Simulation summary

InGaZnO$_4$ in the amorphous phase, Ga atom (bonded to 4 O; 3.54 Å from the defect) at an O vacancy (charge +2; the missing O was bonded to 1 Ga and 3 Zn; nearest metals Zn at 2.1 Å, Zn at 2.6 Å, Zn at 2.7 Å, Ga at 2.9 Å and In at 3.5 Å); r²SCAN (remark: not checked against measurements; a learned potential made the glass; without the cell's charged background, about 0.2 eV higher per unit of positive charge; with the core hole its sign may differ); initial-state Ga 1s binding-energy shift (relative to its element's mean in the defect-free film): 0.08 eV; initial-state Ga 1s binding-energy shift (relative to the same atom without the defect): -0.13 eV